First-principles data

We ran r²SCAN+rVV10 on Si2H6 adsorbed on bare Mo(110) (coverage 0.89 per nm², intact) (remark: partly dissociated, with a bond stretched by over 18%; at best metastable, as a reacted form is lower in r2SCAN+rVV10) and found that its shortest bond from adsorbate Si to surface Mo is 2.48 Å, its shortest bond from adsorbate H to surface Mo is 1.83 Å, its largest change in Si-Si bond length on adsorption is 0.549 Å and its largest change in Si-H bond length on adsorption is 0.260 Å.